Calculated properties

| crystal | system | functional | remark | net spin on the atom (in its Voronoi cell) [electrons] |
|---|---|---|---|---|
| Si | interstitial Y atom (Y_i), charge 0, spin 3/2, about Td symmetry, nucleus: Si with 4 Si at 2.30 to 2.35 Å, 4.86 Å from the atom with the most spin, mean of 4 alike | PBEsol on HSE06 geometries | the ground state is unsure; probably depends on the cell's size | 0.017 |